Relaxed structures from a DFT study of NH3 adsorbed on Rh(211) precovered with 5.6 Cl per nm²

They can include metastable forms and reference structures, such as a clean host or a free molecule. Learned potentials proposed many of the starting structures, and made any amorphous part.

A slab (Cl6H3NRh72), relaxed in rev-vdW-DF2 with the first 36 atoms held:
82
Lattice="10.4379 0 0 -2.0876 10.227 0 0 0 22.5" pbc="T T F"
Rh 9.394 0.852 6
Rh 7.307 2.557 6
Rh 5.219 4.261 6
Rh 3.131 5.966 6
Rh 1.044 7.67 6
Rh -1.044 9.375 6
Rh 3.479 0 6.778
Rh 1.392 1.704 6.778
Rh -0.696 3.409 6.778
Rh 7.654 5.114 6.778
Rh 5.567 6.818 6.778
Rh 3.479 8.523 6.778
Rh 5.915 0.852 7.556
Rh 3.827 2.557 7.556
Rh 1.74 4.261 7.556
Rh -0.348 5.966 7.556
Rh 8.002 7.67 7.556
Rh 5.915 9.375 7.556
Rh 0 0 8.334
Rh 8.35 1.704 8.334
Rh 6.263 3.409 8.334
Rh 4.175 5.114 8.334
Rh 2.088 6.818 8.334
Rh 0 8.523 8.334
Rh 2.436 0.852 9.112
Rh 0.348 2.557 9.112
Rh 8.698 4.261 9.112
Rh 6.611 5.966 9.112
Rh 4.523 7.67 9.112
Rh 2.436 9.375 9.112
Rh 6.959 0 9.89
Rh 4.871 1.704 9.89
Rh 2.783 3.409 9.89
Rh 0.696 5.114 9.89
Rh -1.392 6.818 9.89
Rh 6.959 8.523 9.89
Rh 9.392 0.85 10.642
Rh 7.297 2.546 10.64
Rh 5.207 4.25 10.644
Rh 3.129 5.963 10.641
Rh 1.035 7.656 10.644
Rh -1.053 9.363 10.639
Rh 1.382 1.681 11.448
Rh 9.721 3.395 11.449
Rh 7.643 5.099 11.399
Rh 1.38 10.213 11.399
Rh 5.554 6.795 11.451
Rh 3.459 8.505 11.451
Rh 5.923 0.854 12.198
Rh 3.823 2.559 12.212
Rh 1.731 4.251 12.195
Rh -0.344 5.962 12.212
Rh 8.002 7.678 12.198
Rh 5.921 9.383 12.201
Rh 8.336 1.698 12.985
Rh 6.243 3.396 12.989
Rh 4.173 5.113 13.007
Rh 2.087 6.815 13.007
Rh -0.008 8.5 12.989
Rh 8.347 10.212 12.984
Rh 2.412 0.85 13.701
Rh 8.701 4.238 13.701
Rh 6.578 5.924 13.707
Rh 4.517 7.662 13.725
Rh 2.401 9.334 13.707
Rh 0.309 2.51 13.795
Rh 2.807 3.435 14.449
Rh 0.716 5.141 14.449
Rh 6.998 0.01 14.49
Rh 4.887 1.802 14.489
Rh -1.299 6.854 14.489
Rh 6.961 8.563 14.489
Cl 3.434 0.034 15.724
Cl 7.697 5.079 15.724
N -0.132 1.964 15.809
H 0.148 0.991 15.985
H 9.296 2.042 15.989
Cl 4.951 8.199 16.019
Cl 6.593 1.674 16.152
Cl 8.671 8.498 16.153
Cl 1.966 4.538 16.37
H 0.376 2.586 16.451

A slab (Cl6H3NRh72), relaxed in rev-vdW-DF2 with the first 36 atoms held:
82
Lattice="10.4379 0 0 -2.0876 10.227 0 0 0 22.5" pbc="T T F"
Rh 9.394 0.852 6
Rh 7.307 2.557 6
Rh 5.219 4.261 6
Rh 3.131 5.966 6
Rh 1.044 7.67 6
Rh -1.044 9.375 6
Rh 3.479 0 6.778
Rh 1.392 1.704 6.778
Rh -0.696 3.409 6.778
Rh 7.654 5.114 6.778
Rh 5.567 6.818 6.778
Rh 3.479 8.523 6.778
Rh 5.915 0.852 7.556
Rh 3.827 2.557 7.556
Rh 1.74 4.261 7.556
Rh -0.348 5.966 7.556
Rh 8.002 7.67 7.556
Rh 5.915 9.375 7.556
Rh 0 0 8.334
Rh 8.35 1.704 8.334
Rh 6.263 3.409 8.334
Rh 4.175 5.114 8.334
Rh 2.088 6.818 8.334
Rh 0 8.523 8.334
Rh 2.436 0.852 9.112
Rh 0.348 2.557 9.112
Rh 8.698 4.261 9.112
Rh 6.611 5.966 9.112
Rh 4.523 7.67 9.112
Rh 2.436 9.375 9.112
Rh 6.959 0 9.89
Rh 4.871 1.704 9.89
Rh 2.783 3.409 9.89
Rh 0.696 5.114 9.89
Rh -1.392 6.818 9.89
Rh 6.959 8.523 9.89
Rh 9.387 0.84 10.643
Rh 7.297 2.548 10.644
Rh 5.217 4.253 10.637
Rh 3.121 5.956 10.643
Rh 1.041 7.662 10.641
Rh -1.05 9.37 10.644
Rh 1.373 1.695 11.443
Rh 9.731 3.391 11.401
Rh 5.551 6.801 11.405
Rh 3.473 8.505 11.44
Rh 1.377 10.2 11.45
Rh 7.641 5.093 11.46
Rh 5.91 0.86 12.213
Rh 3.818 2.545 12.194
Rh 1.738 4.261 12.213
Rh -0.343 5.967 12.188
Rh 8.002 7.671 12.206
Rh 5.912 9.384 12.197
Rh 8.333 1.689 12.986
Rh 6.259 3.405 13.005
Rh 4.169 5.101 12.981
Rh 2.084 6.805 13.013
Rh 0.001 8.517 12.983
Rh 8.335 10.212 12.995
Rh 0.343 2.533 13.699
Rh 8.657 4.234 13.724
Rh 6.63 5.934 13.715
Rh 4.496 7.622 13.701
Rh 2.433 9.368 13.723
Rh 2.384 0.812 13.792
Rh 2.792 3.446 14.444
Rh 6.939 0.067 14.511
Rh 4.889 1.749 14.452
Rh 0.775 5.17 14.488
Rh -1.377 6.872 14.459
Rh 7.046 8.544 14.488
Cl 9.753 3.347 15.718
Cl 5.608 6.725 15.716
N 1.937 0.294 15.81
H 0.929 0.386 15.993
Cl 3.046 9.382 16.016
H 0.121 9.547 15.994
Cl 6.61 10.18 16.143
Cl 0.161 6.732 16.218
H 2.458 0.909 16.448
Cl 4.053 2.919 16.358

A slab (Cl6H3NRh72), relaxed in rev-vdW-DF2 with the first 36 atoms held:
82
Lattice="10.4379 0 0 -2.0876 10.227 0 0 0 22.5" pbc="T T F"
Rh 9.394 0.852 6
Rh 7.307 2.557 6
Rh 5.219 4.261 6
Rh 3.131 5.966 6
Rh 1.044 7.67 6
Rh -1.044 9.375 6
Rh 3.479 0 6.778
Rh 1.392 1.704 6.778
Rh -0.696 3.409 6.778
Rh 7.654 5.114 6.778
Rh 5.567 6.818 6.778
Rh 3.479 8.523 6.778
Rh 5.915 0.852 7.556
Rh 3.827 2.557 7.556
Rh 1.74 4.261 7.556
Rh -0.348 5.966 7.556
Rh 8.002 7.67 7.556
Rh 5.915 9.375 7.556
Rh 0 0 8.334
Rh 8.35 1.704 8.334
Rh 6.263 3.409 8.334
Rh 4.175 5.114 8.334
Rh 2.088 6.818 8.334
Rh 0 8.523 8.334
Rh 2.436 0.852 9.112
Rh 0.348 2.557 9.112
Rh 8.698 4.261 9.112
Rh 6.611 5.966 9.112
Rh 4.523 7.67 9.112
Rh 2.436 9.375 9.112
Rh 6.959 0 9.89
Rh 4.871 1.704 9.89
Rh 2.783 3.409 9.89
Rh 0.696 5.114 9.89
Rh -1.392 6.818 9.89
Rh 6.959 8.523 9.89
Rh 9.391 0.846 10.63
Rh 3.125 5.964 10.634
Rh 1.036 7.658 10.64
Rh -1.059 9.36 10.638
Rh 7.28 2.55 10.665
Rh 5.213 4.245 10.651
Rh 9.727 3.388 11.403
Rh 7.657 5.092 11.43
Rh 5.546 6.801 11.421
Rh 3.457 8.511 11.448
Rh 1.372 10.206 11.401
Rh 1.374 1.687 11.458
Rh 5.926 0.839 12.203
Rh 3.818 2.567 12.199
Rh 1.719 4.271 12.207
Rh -0.329 5.956 12.213
Rh 7.993 7.671 12.206
Rh 5.908 9.36 12.19
Rh 8.354 1.691 12.971
Rh 4.168 5.12 12.972
Rh 2.087 6.811 12.99
Rh -0.007 8.52 12.975
Rh 8.346 10.221 12.996
Rh 6.285 3.429 13.067
Rh 2.393 0.84 13.708
Rh 0.329 2.513 13.733
Rh 8.703 4.251 13.723
Rh 6.626 5.993 13.703
Rh 2.44 9.358 13.706
Rh 4.491 7.63 13.802
Rh 6.984 0.017 14.443
Rh 2.807 3.391 14.421
Rh 4.857 1.688 14.498
Rh 9.009 6.879 14.451
Rh 6.991 8.523 14.451
Rh 0.801 5.229 14.567
Cl 6.007 3.585 15.447
Cl 9.547 3.137 15.689
Cl 3.563 0.055 15.765
N 4.035 7.176 15.828
H 4.036 6.163 16.01
H 3.093 7.516 16.055
Cl -0.035 6.817 16.27
Cl 2.315 4.404 16.431
H 4.709 7.643 16.447
Cl 6.174 9.672 16.357
